DFT (r2SCAN) run on KYSn₂O₆ in No. 38, under 5 GPa pressure finished: effective mass of electrons = 0.26 m_0
MACE-MPA-0 (machine-learned potential) run on ordered Si₀.₅Ge₀.₅ in No. 11 finished: frequency of the lowest Γ-point optical mode (negative values denote imaginary frequencies) = 91.77 cm^-1
DFT (PBEsol) run on TiMo₃ in No. 166 finished: orientationally averaged ρλ figure of merit = 6.606 10⁻¹⁶ Ω m², bulk resistivity × MFP, basal plane = 7.753 10⁻¹⁶ Ω m², bulk resistivity × MFP, c direction = 5.098 10⁻¹⁶ Ω m², Poisson's ratio (Hill) = 0.341, longitudinal wave velocity of the polycrystalline aggregate = 6.175 km s⁻¹, vt (polycrystal) = 3.034 km s⁻¹
PET-OMat-S+D3(BJ) (machine-learned potential) run on In₃P₂As in No. 25 finished: θD^el = 265.5 K